Formula, Space group, Theory, Remark, Result, experiment
alpha-cristobalite-like CO2, P41212, HSE06+BSE, -, binding energy of the lowest zero-momentum exciton 0.940 eV; lowest bright exciton energy 8.078 eV; refractive index n at 589 nm with electron-hole interaction 1.827, "CO2 (solid, Pa-3): refractive index = 1.41 (at 589 nm)"
SrCaTi2SnO8, Cm, HSE06+BSE, -, binding energy of the lowest zero-momentum exciton 1.285 eV; lowest bright exciton energy 3.641 eV; refractive index n at 589 nm with electron-hole interaction 2.074, -
LaAgF4, P4/mmm, HSE06+BSE, doubtful, binding energy of the lowest zero-momentum exciton 1.862 eV; refractive index n at 589 nm with electron-hole interaction 1.590, -
SrN3I, P21/m, HSE06+BSE, -, binding energy of the lowest zero-momentum exciton 1.063 eV; refractive index n at 589 nm with electron-hole interaction 2.122, -